Compound & Symmetry & Case & Method & Vacuum work function [eV] \\
\hline
CaNdB12 & Fm-3m & (100) surface & r2SCAN meta-GGA & 4.05 \\
Ga2AgLi2 & R-3m & (01-18) facet & r2SCAN meta-GGA & 3.62 \\
Fe8Mn & R-3 & (3-1-21) facet & r2SCAN meta-GGA & 3.95 \\
CaCuGe & P-6m2 & (11-22) surface & r2SCAN meta-GGA & 3.03 \\